GdPdIn [Pnma, #62] by r²SCAN (remark: the magnetic order is undecided) → net magnetic moment 0.00 μB/atom
V5Mn4Os [P4/mmm, #123] by r²SCAN → largest atomic moment 2.72 μB, magnetisation 0.05 T, size of the spin polarisation at Fermi level 7 %
La4Ir2Br [R-3m, #166] by r2SCAN+D4 → shear modulus 16 GPa, Young's modulus 41 GPa
chalcopyrite silver indium telluride by the study of doping limits (r2SCAN+rVV10, against HSE06's band edges) → n-type doping limit below the conduction-band bottom 0.20 eV, p-type doping limit above the valence-band top -0.12 eV, higher doping limit 0.20 eV